According to r2SCAN meta-GGA, Cs<sub>2</sub>ZnH<sub>4</sub> in I4/mmm, tetragonal (remark: without LO-TO splitting) has a maximum zone-center phonon frequency (no LO-TO splitting) of 1275 cm⁻¹.
According to HSE06 hybrid DFT, Ir<sub>2</sub>In<sub>2</sub>B in Immm, orthorhombic (at 4.5 GPa) (remark: without LO-TO splitting) has a maximum zone-center phonon frequency (no LO-TO splitting) of 643 cm⁻¹.
According to N12, TiRuAl<sub>2</sub> in Fm-3m, cubic (remark: without LO-TO splitting) has a maximum zone-center phonon frequency (no LO-TO splitting) of 387 cm⁻¹.
According to PET-OMat-S (machine-learned potential), CdPt<sub>5</sub>P in P4/mmm, tetragonal (remark: without LO-TO splitting) has a maximum zone-center phonon frequency (no LO-TO splitting) of 306 cm⁻¹.